Calculated properties

Crystal  Space group  Case  Functional  Remark  Result
alpha-aluminum oxide  -  defect pair of a gallium atom occupying an aluminum lattice site and a gallium atom occupying an aluminum lattice site (GaAl–GaAl), charge -1, spin 1/2, about C1 symmetry, nucleus: O with 3 Al at 1.81 to 1.92 Å and 1 Ga at 1.98 Å, 1.98 Å from the atom with the most spin  r²SCAN on HSE06 geometries  this charge is never the stable one  ¹⁷O quadrupolar coupling constant CQ 1.85 MHz; spin-up minus spin-down electron count in the atom's Voronoi cell 0.099 electrons
monoclinic hafnia  P21/c, no. 14  defect pair of an aluminum atom occupying a hafnium lattice site and the copper interstitial (Al(Hf)–Cu(i)), charge +1, spin 1/2, about C1 symmetry, nucleus: O with 1 Al at 1.92 Å, 1 Cu at 1.95 Å and 2 Hf at 2.17 to 2.22 Å, 1.95 Å from the atom with the most spin  r²SCAN on HSE06 geometries  -  ¹⁷O quadrupolar coupling constant CQ 3.49 MHz; spin-up minus spin-down electron count in the atom's Voronoi cell 0.098 electrons
wurtzite zinc oxide  -  defect pair of a silver atom occupying a zinc lattice site and an aluminum atom occupying a zinc lattice site (AgZn–AlZn), charge +1, spin 1/2, about C1 symmetry, nucleus: O with 3 Zn at 1.94 to 1.99 Å and 1 Ag at 2.13 Å, 2.13 Å from the atom with the most spin  r²SCAN on HSE06 geometries  -  ¹⁷O quadrupolar coupling constant CQ -1.46 MHz; spin-up minus spin-down electron count in the atom's Voronoi cell 0.100 electrons
m-zirconium dioxide  -  defect pair of a magnesium atom occupying a zirconium lattice site and a titanium atom occupying a zirconium lattice site (MgZr–TiZr), charge -1, spin 1/2, about C1 symmetry, nucleus: O with 3 Zr at 2.06 to 2.22 Å, 2.62 Å from the atom with the most spin  DD-PBE0 on HSE06 geometries  this charge is never the stable one; the sign means little, as η is near 1  ¹⁷O quadrupolar coupling constant CQ -1.53 MHz
monoclinic gallium(III) oxide  -  defect pair of a calcium atom occupying a gallium lattice site and the lithium interstitial (Ca(Ga)–Li(i)), charge +1, spin 1/2, on the Ga site with 6 O at a mean 2.00 Å, about C1 symmetry, nucleus: O with 2 Ga at 1.91 to 2.07 Å and 1 Ca at 2.31 Å, with the most spin  r²SCAN on HSE06 geometries  -  ¹⁷O quadrupolar coupling constant CQ -11.4 MHz; spin-up minus spin-down electron count in the atom's Voronoi cell 0.716 electrons
MgO  Fm-3m  Li on Mg's site next to Li on Mg's site, charge 0, spin 1, about D2h symmetry, nucleus: O with 6 Mg at 2.10 to 2.17 Å, 2.77 Å from the atom with the most spin, mean of 2 alike  r²SCAN on HSE06 geometries  HSE06, which gave the structure, may spread the hole too far  ¹⁷O quadrupolar coupling constant CQ -2.36 MHz; spin-up minus spin-down electron count in the atom's Voronoi cell 0.123 electrons
alpha-quartz germania  -  defect pair of a nitrogen atom occupying an oxygen lattice site and a nitrogen atom occupying an oxygen lattice site (NO–NO), charge -1, spin 1/2, about C1 symmetry, nucleus: O with 2 Ge at 1.74 to 1.76 Å, 2.88 Å from the atom with the most spin  r²SCAN on HSE06 geometries  this charge is never the stable one  ¹⁷O quadrupolar coupling constant CQ -7.16 MHz; spin-up minus spin-down electron count in the atom's Voronoi cell 0.005 electrons
ordered Hf0.5Zr0.5O2  Pc, no. 7  defect pair of an yttrium atom occupying a zirconium lattice site and the hydrogen interstitial (Y(Zr)–H(i)), polar orthorhombic phase, Hf and Zr in alternate (001) planes, charge -1, spin 1/2, about C1 symmetry, nucleus: O with 1 H at 1.01 Å, 2 Hf at 2.11 to 2.25 Å and 1 Y at 2.36 Å, 3.32 Å from the atom with the most spin  r²SCAN on HSE06 geometries  this charge is never the stable one  ¹⁷O quadrupolar coupling constant CQ -6.24 MHz; spin-up minus spin-down electron count in the atom's Voronoi cell 0.073 electrons
zircon-type hafnium silicate  -  cobalt atom occupying a hafnium lattice site (CoHf), charge +1, spin 3, about C1 symmetry, nucleus: O with 1 Si at 1.63 Å, 1 Co at 1.97 Å and 1 Hf at 2.25 Å, 1.97 Å from the atom with the most spin  DD-PBE0 on HSE06 geometries  a lower, rearranged state exists; the ground state is unsure; the sign means little, as η is near 1  ¹⁷O quadrupolar coupling constant CQ -3.12 MHz